First-principles data

Fe2 In1 Ta1 (space group Fm-3m, No. 225) was studied in DFT-HSE06, where its K0 equals 223 GPa.